## NiAuPb$_2$ (space group P$\bar{3}$m1, #164), -1.2% (10$\bar{1}$0) biaxial strain
HSE06 results
electronic density of states near the Fermi level (within about 0.2 eV): 0.440 states/eV per atom
⟨v$_F$⟩: 8.963 10⁵ m/s
strain energy per atom: 0.647 meV atom⁻¹
half-trace of the in-plane stress tensor (compression negative): -0.686 GPa

## CuSn$_2$ (space group Fm$\bar{3}$m, #225)
LDA results
remark: doubtful
electronic density of states near the Fermi level (within about 0.2 eV): 0.488 states/eV per atom
⟨v$_F$⟩: 10.89 10⁵ m/s

## PbGe$_4$ (space group R3m, #160)
PBEsol results
electronic density of states near the Fermi level (within about 0.2 eV): 0.116 states/eV per atom
G$_{VRH}$: 28.77 GPa
Young's modulus (Voigt–Reuss–Hill average): 73.22 GPa
C11: 94.36 GPa
C12: 33.11 GPa
C13: 31.31 GPa

## WCuAl$_2$ (space group P4/mmm, #123)
OFR2 results
electronic density of states near the Fermi level (within about 0.2 eV): 0.667 states/eV per atom
⟨v$_F$⟩: 3.501 10⁵ m/s

## NbRuNiAl (space group P4mm, #99)
PBEsol results
electronic density of states near the Fermi level (within about 0.2 eV): 0.865 states/eV per atom
⟨v$_F$⟩: 3.295 10⁵ m/s
G$_{VRH}$: 66.22 GPa
Young's modulus (Voigt–Reuss–Hill average): 179.2 GPa
C11: 264.3 GPa
C12: 152.9 GPa

## Ni$_5$InTe (space group P4/mmm, #123)
WC results
electronic density of states near the Fermi level (within about 0.2 eV): 0.601 states/eV per atom

## NbB$_4$ (space group P6$_3$/mmc, #194)
SCAN results
electronic density of states near the Fermi level (within about 0.2 eV): 0.264 states/eV per atom

## beta1-Cu3Al (space group Fm-3m), +1% uniaxial strain along [001]
r2SCAN results
electronic density of states near the Fermi level (within about 0.2 eV): 0.255 states/eV per atom
⟨v$_F$⟩: 12.24 10⁵ m/s